{"compound": "barium strontium zirconium oxide (BaSrZr2O6)", "space_group": "R3m", "method": "HSEsol", "computed E_gap [eV]": 4.7}
{"compound": "intermetallic FeCoNi2", "space_group": "Pmmm", "method": "GGA-PBEsol", "remark": "not the ground state", "DOS near EF (about ±0.4 eV) [states/eV per atom]": 1.575, "maximum local spin moment [μB]": 2.411}